DFT results

According to r²SCAN+rVV10, rock-salt LiF (100) covered by bcc K (100) (remark: this method failed a lab check: work of separation) has a work of interfacial separation of 0.108 J m-2.

At the r²SCAN+rVV10 with HSE06 band edges level, rock-salt TmN (100)/cubic GaAs (110) (remark: 4f levels left out) shows a valence band discontinuity ΔEv (positive if higher in TmN) of -0.131 eV and a conduction band discontinuity ΔEc (positive if higher in TmN) of -0.502 eV.

According to r²SCAN+rVV10, tetragonal CuAlS2 (101) covered by monoclinic ScAl3N4 (010) [wurtzite (11-20)] has a work of interfacial separation of 1.28 J m-2, a shortest interfacial contact distance of 1.83 Å and an interface dipole Δ of -1.14 eV.

According to r²SCAN+rVV10 with HSE06 band edges, tetragonal ZrO2 (101)/orthorhombic BaPdS2 (110) has a valence band discontinuity ΔEv (positive if higher in ZrO2) of -2.98 eV and a conduction band discontinuity ΔEc (positive if higher in ZrO2) of 1.51 eV.

According to r²SCAN+rVV10 with HSE06 band edges, rock-salt NaI (100)/cubic Si (110), fit 3 has a valence band discontinuity ΔEv (positive if higher in NaI) of -1.86 eV and a conduction band discontinuity ΔEc (positive if higher in NaI) of 1.49 eV.

According to HSE06 with r²SCAN's spin-orbit shift, the MoSi2N4/Bi2Se3 vdW heterojunction has a calculated band gap Eg of Bi2Se3 of 0.915 eV and a calculated band gap Eg of MoSi2N4 of 2.40 eV.

According to r²SCAN+rVV10, scheelite CaWO4 (001) covered by rock-salt LaBi (100) (remark: this method failed a lab check: work of separation) has a work of interfacial separation of 0.607 J m-2.

According to HSE06 + spin-orbit coupling, the Ge0.25Si0.75/Ge0.5Si0.5 interface, pseudomorphic on Si0.25Ge0.75(001) has a conduction band discontinuity ΔEc (positive if higher in Ge0.5Si0.5) of 0.240 eV, a valence band discontinuity ΔEv (positive if higher in Ge0.25Si0.75) of -0.118 eV, a calculated band gap Eg of Ge0.25Si0.75 of 0.704 eV and a calculated band gap Eg of Ge0.5Si0.5 of 0.826 eV.

According to r²SCAN+rVV10 with HSE06 band edges, tetragonal CaO2 (001)/cubic Si (111), fit 3 has a valence band discontinuity ΔEv (positive if higher in CaO2) of -1.06 eV and a conduction band discontinuity ΔEc (positive if higher in CaO2) of 2.94 eV.

According to r²SCAN+rVV10, hexagonal Ta2GaC (0001) covered by cubic Ba3SnO (110) has a work of interfacial separation of 1.66 J m-2, a shortest interfacial contact distance of 2.57 Å and a contact potential difference Φ(Ba3SnO) − Φ(Ta2GaC) of -2.68 eV.

At the DFT-r2SCAN level, the intermetallic BaSrPb6(0001) surface in #156 shows a surface energy γ of 0.3 J m-2.

According to r²SCAN+rVV10, tetragonal CuInSe2 (101) covered by trigonal MgAl2C2 (0001) has a work of interfacial separation of 0.853 J m-2, a shortest interfacial contact distance of 2.26 Å and an interface dipole Δ of -1.71 eV.

At the r²SCAN+rVV10 with HSE06 band edges level, the LaOBr/SbI3 vdW heterojunction (remark: this method failed a lab check: barrier for holes) shows a valence band discontinuity ΔEv (positive if higher in SbI3) of 1.46 eV.

At the r²SCAN+rVV10 level, tetragonal Nb3Si (110) covered by TaN (11-20) (P-6m2) shows a work of interfacial separation of 4.45 J m-2, a shortest interfacial contact distance of 2.29 Å and a contact potential difference Φ(TaN) − Φ(Nb3Si) of 0.321 eV.

At the r²SCAN+rVV10 with HSE06 band edges level, I-42d CuGaTe2(110) on Pm-3m BaSnO3(100), fit 2 shows a valence band discontinuity ΔEv (positive if higher in CuGaTe2) of 2.57 eV and a conduction band discontinuity ΔEc (positive if higher in CuGaTe2) of 1.19 eV.

According to r²SCAN+rVV10, Pmmn TaNi3(100) on P6/mmm LaZn5(11-21) has a work of interfacial separation of 3.56 J m-2, a shortest interfacial contact distance of 2.44 Å and a contact potential difference Φ(TaNi3) − Φ(LaZn5) of 1.23 eV.

At the r²SCAN+rVV10 level, the LaOI/HfS2 vdW heterojunction shows an interface binding energy of 11.5 meV Å⁻², a vdW gap width of 3.55 Å and an interface dipole Δ of -0.0810 eV.

At the r²SCAN+rVV10 level, tetragonal Nb5Se4 (100) covered by hexagonal La (0001), fit 2 shows a work of interfacial separation of 1.53 J m-2, a shortest interfacial contact distance of 2.91 Å and a contact potential difference Φ(La) − Φ(Nb5Se4) of -0.711 eV.

According to r²SCAN+rVV10 with HSE06 band edges, the MoS2/PbFI vdW heterojunction has a conduction band discontinuity ΔEc (positive if higher in MoS2) of 0.0543 eV.

According to r²SCAN+rVV10 with HSE06 band edges, monolayer PtS2 on Rh(111) (remark: the sheet didn't stay whole; this method failed a lab check: a barrier's change between two contacts, against spectra) has an n-type barrier height of 1.28 eV and a p-type barrier height of 1.37 eV.

At the DFT-r2SCAN level, a Sn3Hf electrode on amorphous Al2O3 (remark: a learned potential made the glass; this method failed a lab check: effective work function on HfO₂) shows an effective work function (EWF) of 4.29 eV.

According to r²SCAN+rVV10, the barium bismuth phosphide Ba6BiP3 in #11 has a volumetric mass density of 4.66 g/cc, an energy above the convex hull of competing phases of 18 meV/atom and an E_coh per atom of 3.88 eV/atom.

At the r²SCAN+rVV10 level, bcc W (110) covered by β-WP2 (010), fit 4 shows a work of interfacial separation of 3.67 J m-2, a shortest interfacial contact distance of 2.36 Å and a contact potential difference Φ(WP2) − Φ(W) of 0.0605 eV.

According to r²SCAN+rVV10 with HSE06 band edges, Fm-3m Cu(100) on I41/amd TiO2(112) (remark: this method failed a lab check: a barrier's change between two metals on one substrate) has an n-type barrier height of 0.219 eV and a p-type barrier height of 3.37 eV.

In the lab, the interface of Si with Ge shows a conduction band offset of 0.26 eV (in size, capacitance-voltage) and a valence band offset of 0.4 eV (Ge's edge is the higher, (111) face, approximate, Ge deposited on Si(111) 7x7, photoemission). At the HSE06 + spin-orbit coupling level, the Ge/Si interface, pseudomorphic on Si0.6Ge0.4(001) shows a conduction band discontinuity ΔEc (positive if higher in Si) of -0.641 eV, a valence band discontinuity ΔEv (positive if higher in Ge) of 0.841 eV, a calculated band gap Eg of Ge of 0.660 eV and a calculated band gap Eg of Si of 0.860 eV.

At the r²SCAN+rVV10 with HSE06 band edges level, trigonal Sc2C (0001) on a rhombohedral CuInO2 (11-20) substrate, fit 2 (remark: this method failed a lab check: a barrier's change between two metals on one substrate) shows an n-type barrier height of 0.121 eV and a p-type barrier height of 1.57 eV.

According to HSE06 + spin-orbit coupling, Si0.96875Sn0.03125/Si0.1875Ge0.8125 on Si(110) has a conduction band discontinuity ΔEc (positive if higher in Si0.1875Ge0.8125) of 0.158 eV, a valence band discontinuity ΔEv (positive if higher in Si0.96875Sn0.03125) of -0.725 eV, a calculated band gap Eg of Si0.96875Sn0.03125 of 0.948 eV and a calculated band gap Eg of Si0.1875Ge0.8125 of 0.381 eV.

According to r²SCAN with hybrid band edges, amorphous Al0.5Ge0.5O1.5N0.17 in contact with GaN (remark: a learned potential made the glass) has a valence band discontinuity ΔEv (positive if higher in GaN) of 1.07 eV.

At the r²SCAN+rVV10 level, F-43m AlAs(110) on Imma SiB3(110) shows a work of interfacial separation of 1.77 J m-2, a shortest interfacial contact distance of 2.04 Å and an interface dipole Δ of 0.762 eV.

At the r²SCAN+rVV10 with HSE06 band edges level, hexagonal Mg (10-11) on a cubic CdS (110) substrate, fit 3 (remark: this method failed a lab check: a barrier's change between two metals on one substrate) shows an n-type barrier height of -0.0880 eV and a p-type barrier height of 2.20 eV.

According to DFT-r2SCAN, a stack with a mixed oxide of aluminum (50%) and lanthanum (50%) between amorphous SiO2 and amorphous HfO2 (remark: a learned potential made the glass) has a ΔVth of -0.405 V, an increase in total thickness (Δd) of 2.48 Å and an energy difference ΔE per cation relative to the parent oxide crystal of -0.115 eV.

At the r²SCAN+rVV10 level, cubic Si (100) covered by rhombohedral RbHoSe2 (10-11) shows a work of interfacial separation of 0.912 J m-2, a shortest interfacial contact distance of 2.30 Å and an interface dipole Δ of -1.93 eV.